Simulation summary

the aqueous cleavage of the Si-Si bond of SiH(GeH3)2-SiH3 (a cluster model of SiGe) by HF2⁻, 3 further explicit waters, etchant at 1 mol/L, a second alternative to the lowest path found, associative path / ωB97M-V/C-PCM//B3LYP-D4 (remark: this method missed its lab check) / Gibbs free energy barrier at 25 °C (largest rise from the reactants or any preceding minimum): 122.0 kJ/mol